r²SCAN+rVV10 predicts that polar orthorhombic (Pca21) ZrO2 with Sn on 18.8% of the cation sites (stress-free, one quasi-random Zr26Sn6O64 cell) has a mean Bader net atomic charge on tin of 2.59 e, a mean Bader net atomic charge on zirconium of 2.69 e and a mean Bader net atomic charge on oxygen of -1.34 e. B3LYP-D4/C-PCM predicts that the second transition state in the aqueous cleavage of the Si-O bond of Si(OH)3-OHf(OH)3 (a cluster model of a silicate of Hf) by HF2⁻ (3 further explicit waters, etchant at 1 mol/L, associative path; at this point: Si-O breaks) has a Si(central)–O(leaving) bond length of 2.266 Å and a magnitude of the imaginary frequency ν‡ of 147 cm-1. optB88-vdW//r²SCAN+rVV10 predicts that acetylacetone (enol) adsorbed on bare Cu(111) (0.88 nm² cell) (remark: not checked against measurements) has an energy change on adsorption of the intact molecule (negative if bound) of -0.69 eV. r²SCAN-D4//PBE0-D3(BJ) predicts that the gas-phase reaction Te(SiMe3)Cl → TeCl + SiMe3 (remark: spin-orbit coupling is treated only roughly) has an enthalpy of bond dissociation at 298 K of 260.1 kJ mol⁻¹. r²SCAN+rVV10 gives a single adatom of W at a step of type A (square microfacet) on Ru(0001) (remark: this method missed its lab check on metal adatoms; the adatom is metastable, as it's lower once it enters or rearranges the surface; the slab's magnetism may be an artefact) an E_ads at the step foot (vs. free atom, negative = bound) of -7.880 eV. RPBE on r²SCAN+rVV10 geometries predicts that 1H-MoS₂ monolayer, free-standing, with two side-by-side S vacancies in the upper S plane and one Re atom (remark: the same calculation in r2SCAN+rVV10 missed its lab check; a lower state that displaces an atom of the sheet isn't counted) has an energy change from an adatom on the pristine sheet to the most stable site of -3.17 eV. ωB97M-V/SMD//B3LYP-D4 predicts that the aqueous SiH(OH)₂-GeH₃ + F⁻ reaction (Si–Ge cleavage, SiGe cluster model) (with 3 extra explicit water molecules and 1 M etchant, via an associative route) (remark: this method missed its lab check) has a product complex (PC) electronic energy relative to infinitely separated reactants of -132.9 kJ mol⁻¹. DFT (r2SCAN) predicts that an H atom (neighbours Zn at 1.61 Å (which has 3 O), Zn at 1.91 Å (4 O); nearest O at 2.67 and 2.73 Å) at an O vacancy holding two H (charge 0; as two H on metals; the missing O was bonded to 2 In and 1 Zn; nearest metals Zn at 1.9 Å, In at 2.0 Å, In at 2.1 Å, In at 3.1 Å and In at 3.4 Å) in amorphous indium zinc oxide with an atomic In:Zn ratio of 1:1 (remark: such values missed their lab check, which had only other elements; a learned potential made the glass; includes a lasting rearrangement of the glass) has a ²H quadrupole coupling constant C_Q of 0.051 MHz and an EFG asymmetry parameter η of 0.51. r²SCAN+rVV10 predicts that a single Cu adatom on 1 ML pseudomorphic Ti/Ta(110) (remark: this method missed its lab check on metal adatoms; the added element's arrangement is assumed) has an energy of adsorption from the free atom (negative for stable adsorption) of -3.697 eV. r²SCAN+rVV10 predicts that tetragonal (P42/nmc) HfO2 with Y on 12.5% of the cation sites and compensating vacancies on 3.12% of the O sites, with the dopants clustered on neighbouring sites (stress-free, Hf28Y4O62 cell) has a crystal density of 9.871 g cm⁻³. hybrid DFT (HSE06) gives barium-site boron in rhombohedral BTO (remark: not converged with the cell's size; this method missed its lab check on levels) a full width at half maximum of the emission band at room temperature for hole capture at charge 0 of 0.66 eV. HISS gives O interstitial in amorphous InGaZnO₄ (cooling rate 3 K/ps) (at a site where it rests at charge 0 as a peroxide ion, with O bonded to Ga at 2.04 Å, Zn at 2.13 Å, In at 2.27 Å, and O bonded to In at 2.16 Å, In at 2.20 Å, Fermi level at the conduction band minimum, against ½O2) (remark: a learned potential made the glass; not checked against measurements, and a related check on crystals missed; a single hole may be bound too weakly; one site in one model) an E^f (q = -1) of 0.12 eV.